Computed values

At the DFT (PBEsol) level, the (111) face of Cu2 In3 Sn1 [Fmm2] shows a surface energy of 0.70 J/m².
According to r2SCAN meta-GGA, Ge1 Sc2 Se4 [R3̄m] has a volume of 24.4 Å³ per atom.